First-principles data

DLPNO-CCSD(T)/CBS//B3LYP-D4 plus ωB97M-V/SMD solvation run on aq. reaction producing SiCl(OH)(SiH3)2 + SiH4 from HCl + Si(OH)(SiH3)3, un-ionized molecules at 1 M in pure water, without explicit solvation (remark: checked against only a few measurements) finished: Gibbs energy of reaction at 25 °C = -100.8 kJ/mol